Calculated properties

[WC] ZrHf4S8Te2, Cl-for-S substitution (site 2 of 4) in a sheet, 1 in every 24 substituted: work function = 5.06 eV
[GGA-PBEsol] CdZnSnPbAs4 (I-4): energy of mixing from CdZnSn2As4 and CdZnPb2As4 in the I-4 structure = 2.991 meV/atom
[r2SCAN+D3(BJ)] GaIn3S4 (#8): hole mass (harmonic mean over directions) = 0.364 m_e, shear modulus (Hill average) = 18.02 GPa, Young's modulus (Hill average) = 45.70 GPa, energy of mixing from GaS and InS in the R-3m structure = 18.75 meV/atom, Poisson's ratio (Hill average) = 0.268
[GGA-PBEsol] Al3In4P2As5 (#8), Si-for-P substitution (next to 4 In), 1 in every 6 substituted: calculated widest gap near the Fermi level = 0.344 eV, calculated gap between filled and empty levels = 0.000 eV
[GGA-PBEsol] AgAlO2 (P63/mmc): calculated widest gap near the Fermi level = 1.544 eV, calculated gap between filled and empty levels = 1.544 eV; vs experimental value: AgAlO2 (β, cristobalite type): band gap = 2.83 eV
[r²SCAN] ZnCaPbS3 (#63): median energy of the optical transitions = 5.176 eV
[r2SCAN+D3(BJ)-ATM] Nb5Se4 (#87), Ga-for-Nb substitution (7-fold site), 1 in every 15 substituted: substitution energy = 1.91 eV
[HSE06] Al2InScCu4S4Se4 (#5): volume = 21.6 Å³/atom
[PET-MAD-S 1.6 (machine-learned potential)] Zr4AuGe (P4/mcc), Bi substituting for Ge, 1 in 4: substitution energy = 1.44 eV
[r2SCAN+D3(BJ)] HfSSe (#2), P-for-S substitution, 1 in every 12 substituted: substitution energy = 2.85 eV
[r2SCAN+rVV10] (100) SnNi3 surface (#139), 5.6 Å thick: surface energy = 2.13 J/m2
[HSE06] (100) PtK2RbO4 surface (#119), 12.7 Å thick: calculated band gap = 0.00 eV